{"compound": "delafossite CuInO2", "space_group": "R-3m", "system": "(10-10) surface, 4.8 Å film", "method": "MACE-MPA-0+D3(BJ) (machine-learned potential)", "surface energy γ [J m-2]": 1.50}
{"compound": "zirconium", "system": "thin (0001)-oriented layer, thickness ≈ 8 Å, Ta substituted for the outermost Zr", "method": "revPBE", "computed band gap [eV]": 0.00}
{"compound": "zirconium disilicide", "space_group": "Cmcm", "system": "substitutional Ge on the Si site (next to 4 Si and 4 Zr), dopant: Ge, 5%", "method": "DFT-r2SCAN", "cell parameter a [angstrom]": 3.694, "lattice parameter b [angstrom]": 14.89, "c-axis lattice parameter [angstrom]": 3.671, "average of the 8 shortest interatomic distances from the doping site [angstrom]": 2.742, "volume change per atom [%]": 0.458}
{"compound": "Mg3Sn", "system": "(0001) film, about 10 Å thick, with Cd for the outermost Mg", "method": "DFT-r2SCAN", "density of states within about 0.2 eV of the Fermi energy [states/eV per atom]": 0.356}
{"compound": "TaW2(001) surface", "space_group": "Fmmm", "system": "d_slab = 6.7 Å", "method": "PET-OMat-S (machine-learned potential)", "surface energy γ [J m-2]": 3.23}
{"compound": "Sn4S7Se", "space_group": "Pm", "method": "r2SCAN+D3(BJ)", "cell parameter a [angstrom]": 6.374, "lattice parameter b [angstrom]": 3.682, "c-axis lattice parameter [angstrom]": 11.97}
{"compound": "GaAl3PAs3", "space_group": "Pm", "system": "neutral As vacancy (next to 3 Al and 1 Ga), 32-atom cell, from the pure elements", "method": "DFT (LDA)", "remark": "doubtful: it includes the strain energy of another functional's geometry", "E_form [eV]": 3.83}
{"compound": "HfSSe", "space_group": "P21/m", "system": "sheet, 2 layers", "method": "r2SCAN+D3(BJ)", "remark": "doubtful: the result may have an error that comes from the set-up or the analysis", "CBM effective mass [m_e]": 0.42}
{"compound": "Sn2PbGe5Te2Se6", "space_group": "Cm", "method": "PET-MAD-S 1.6 (machine-learned potential)", "remark": "doubtful: it includes the strain energy of another functional's geometry", "energy of mixing ΔE_mix (reference states: SnGe3TeSe3 and SnPb3TeSe3, both in space group Pm) [meV atom⁻¹]": 21.10}
{"compound": "KLaTi2O6(100) surface", "space_group": "I-42m", "system": "d_slab = 5.5 Å", "method": "DFT-PBEsol", "E_vac − E_CBM [eV]": 2.00}
{"compound": "KH2N(100) surface", "space_group": "P42/ncm", "system": "d_slab = 12.4 Å", "method": "DFT-r2SCAN", "surface energy γ [J m-2]": 0.14}
{"compound": "SnGeBi4Se4Te4", "system": "neutral Te vacancy (site 4 of 4) in a sheet, 28-atom cell, from the pure elements", "method": "DFT (LDA)", "remark": "doubtful: it includes the strain energy of another functional's geometry", "E_form [eV]": 1.95}
{"compound": "YLuF6", "space_group": "P2/m", "system": "Zr substituting for Y, 1 in 4", "method": "DFT-PBE", "net μ_spin per cell [μ_B]": 1, "largest atomic spin magnetic moment [μ_B]": 0.740}
{"compound": "WMoC2(11-20) surface", "space_group": "P-6m2", "system": "d_slab = 5.8 Å", "method": "BLYP", "density of states within about 0.2 eV of the Fermi energy [states/eV per atom]": 0.587}
{"compound": "Ta2NbSi6", "space_group": "C222", "system": "neutral Ta-on-Nb antisite defect, cell size N_atoms = 36", "method": "DFT-PBEsol", "density of states within about 0.4 eV of the Fermi energy [states/eV per atom]": 0.313}
{"compound": "V2RuCoGe2", "space_group": "Pmn21", "system": "(100) surface, 3.8 Å film", "method": "DFT (LDA)", "remark": "doubtful: it includes the strain energy of another functional's geometry", "surface energy γ [J m-2]": 2.15}
{"compound": "CoNiSi4", "space_group": "P4/mmm", "system": "substitutional Fe on the Ni site, substituted fraction x = 1/4", "method": "DFT-r2SCAN", "density of states within about 0.4 eV of the Fermi energy [states/eV per atom]": 0.252}
{"compound": "Hf4Nb2C3N3", "space_group": "Pm", "method": "DFT-PBEsol", "density of states within about 0.4 eV of the Fermi energy [states/eV per atom]": 0.262}
{"compound": "Mg3ZnO4", "space_group": "P-43m", "method": "PBEsol+D3(BJ)", "atomic volume [Å^3/atom]": 11.9}
{"compound": "WMoTe4", "space_group": "P-6m2", "system": "neutral W interstitial, 24-atom cell", "method": "rev-vdW-DF2", "computed gap between the highest occupied and lowest unoccupied levels [eV]": 0.000}
{"compound": "CaZn5", "space_group": "P6/mmm", "method": "revPBE", "remark": "doubtful", "density of states within about 0.4 eV of the Fermi energy [states/eV per atom]": 0.338}
{"compound": "CaGaGeH", "space_group": "P3m1", "system": "neutral H-site vacancy, 36-atom supercell, elemental reference states", "method": "rev-vdW-DF2", "remark": "doubtful: it includes the strain energy of another functional's geometry", "E_form [eV]": 0.42}
{"compound": "In3P2As", "space_group": "P3m1", "method": "DFT (LDA)", "cell parameter a [angstrom]": 4.166, "c-axis lattice parameter [angstrom]": 10.21, "D_calc [g cm⁻³]": 5.210, "avg. NN distance rNN [angstrom]": 2.536, "smallest interatomic separation [angstrom]": 2.522}
{"compound": "RhO2", "space_group": "P42/mnm", "system": "(100) surface, 8.9 Å film", "method": "DFT (LDA)", "density of states within about 0.2 eV of the Fermi energy [states/eV per atom]": 0.859}
{"compound": "RhIrO4", "space_group": "Cmmm", "system": "neutral Ir-site vacancy, cell size N_atoms = 24", "method": "DFT-PBE", "average outward relaxation of the first-neighbor shell around the defect [angstrom]": 0.096, "largest host-atom relaxation distance [angstrom]": 0.126}
{"compound": "HfZrTi2N4", "space_group": "R-3m", "method": "DFT-PBEsol", "density of states within about 0.4 eV of the Fermi energy [states/eV per atom]": 0.385}
{"compound": "α-quartz germanium dioxide", "space_group": "P3221", "method": "DFT-PBEsol", "cell parameter a [angstrom]": 4.990, "c-axis lattice parameter [angstrom]": 5.692, "D_calc [g cm⁻³]": 4.246, "avg. NN distance rNN [angstrom]": 1.754, "smallest interatomic separation [angstrom]": 1.754, "measured": "a = 4.972, c = 5.648 Å (quartz type), density = 4.25 g/cm³ (hexagonal, 298 K)"}
{"compound": "NbW3S7Se", "space_group": "Pm", "system": "neutral S-site vacancy (site 1 of 7), cell size N_atoms = 24", "method": "PBE+D3(BJ)", "average outward relaxation of the first-neighbor shell around the defect [angstrom]": -0.049, "largest host-atom relaxation distance [angstrom]": 0.082}
{"compound": "Pt2B", "space_group": "P63/mmc", "system": "(10-10) surface, 7.6 Å film", "method": "DFT-PBE", "remark": "doubtful: the cells may differ in a second way, such as a distortion that only some of them made, so their differences needn't come from the stated change", "density of states within about 0.2 eV of the Fermi energy [states/eV per atom]": 0.442}
{"compound": "K2NiF4-type Rb2MgF4", "system": "substitutional Au on the Mg site, substituted fraction x = 1/5", "method": "PET-OMat-S (machine-learned potential)", "substitution energy [eV]": 8.51}
{"compound": "dipotassium disulfide", "space_group": "P-62m", "system": "neutral S-site vacancy (site 2 of 2), cell size N_atoms = 36", "method": "DFT-PBE", "computed largest Eg near the Fermi energy [eV]": 1.652, "computed gap between the highest occupied and lowest unoccupied levels [eV]": 1.652}
{"compound": "TaRuN", "space_group": "P4/nmm", "system": "neutral Ru-on-Ta antisite defect, 24-atom supercell, elemental reference states", "method": "PW91", "remark": "doubtful: it includes the strain energy of another functional's geometry", "E_form [eV]": 3.49}